First-principles data

* CeFe3B2 (space group Cmmm): DFT-r2SCAN r²SCAN-calculated μ_0M_s 0.46 T, self-consistent r2SCAN anisotropy field 2.7 T, theoretical limit of the maximum energy product (self-consistent r2SCAN) 43 kJ/m³, magnetic hardness parameter κ (self-consistent r2SCAN) 1.70
* Li3Ni4Cu (space group Pmna): DFT-r2SCAN r²SCAN-calculated μ_0M_s 0.16 T
* Fe3SnSi2 (space group P6/mmm): DFT-r2SCAN r²SCAN-calculated μ_0M_s 0.00 T
* MnCo5Ga2 (space group I4/mmm): DFT-r2SCAN r²SCAN-calculated μ_0M_s 1.31 T
* Mn3Fe2Si3 (space group P6_3/mcm): DFT-r2SCAN r²SCAN-calculated μ_0M_s 1.55 T, self-consistent r2SCAN anisotropy field -0.2 T, theoretical limit of the maximum energy product (self-consistent r2SCAN) 0 kJ/m³, magnetic hardness parameter κ (self-consistent r2SCAN) 0.00
* Sc3Fe8Al (space group P3m1): DFT-r2SCAN r²SCAN-calculated μ_0M_s 0.00 T
* LaMnSbO6 (space group P312): DFT-r2SCAN r²SCAN-calculated μ_0M_s 0.00 T